alpha-Al2O3 [R-3c], C on O's site next to C on O's site, in its lowest form at each charge by HSE06 (remark: not checked against measurements) => relaxation volume (charge state +2, electron reservoir at the VBM) 11.3 Å^3, defect relaxation volume in charge state +2 at E_F = E_CBM 27.7 Å^3, linear strain dependence of the formation energy under in-plane biaxial tension on (001), defect charge +2, Fermi level pinned at the valence band edge -163 meV/%, dE_f/dε for uniaxial stress ∥ [100] (ε > 0 in tension, q = +2, E_F = E_VBM, min. over orientations) -86 meV/%, maximum strain derivative of the defect formation energy over orientations, uniaxial tension along [100], charge state +2, Fermi level at the VBM -41 meV/%
4H-SiC [P6_3mc], complex formed by As incorporated on the Si sublattice and the N interstitial (As_{Si}–N_{i}), in its lowest form at each charge by r2SCAN (remark: not checked against measurements) => defect relaxation volume for q = 0 12.3 Å^3, rate of change of formation energy with (001) in-plane biaxial tensile strain at charge 0 -434 meV/%, strain derivative of the defect formation energy for uniaxial stress along [100] (tensile strain positive), charge state 0, minimum over defect orientations -247 meV/%, dE_f/dε for uniaxial stress ∥ [100] (ε > 0 in tension, q = 0, max. over orientations) -57 meV/%
MgO [Fm-3m], complex formed by Sc incorporated on the Mg sublattice and Ti incorporated on the Mg sublattice (Sc_{Mg}–Ti_{Mg}), in its lowest form at each charge by DD-r2SCAN (remark: not checked against measurements) => defect relaxation volume for q = 0 9.1 Å^3
monoclinic HfO2 [P21/c], Lu on Hf's site next to Ti on Hf's site, in its lowest form at each charge by HSEsol (remark: not checked against measurements) => relaxation volume (charge state +1, electron reservoir at the VBM) -1.2 Å^3, defect relaxation volume in charge state +1 at E_F = E_CBM 0.6 Å^3
alpha-quartz SiO2 [P3221], C on O's site next to C on Si's site, in its lowest form at each charge by r2SCAN (remark: not checked against measurements) => relaxation volume (charge state +1, electron reservoir at the VBM) -17.5 Å^3, defect relaxation volume in charge state +1 at E_F = E_CBM -2.6 Å^3